First-principles data

| Crystal | Symmetry | Case | Theory | Remark | Energy relative to the unstrained cell [meV/atom] |
|---|---|---|---|---|---|
| Pt3TiSi4 | Pm | (001)-plane biaxial strain: -2.25%, cell clamped out of plane | r2SCAN | doubtful | 19.97 |